At the GGA-PBEsol level, H diffusion along the Σ3 (111)[1-10] symmetric tilt grain boundary in fcc Rh (remark: the same calculation in r2SCAN missed its lab check) shows a segregation energy, E_seg, with respect to the most stable bulk site in Rh (negative for attraction) of 0.01 eV.